DFT results

1. Bi$_{2}$CdSr$_{2}$ (#36): HSE calculated minimum direct energy gap 0.486 eV, reciprocal of the direction-averaged inverse hole effective mass 0.220 m_0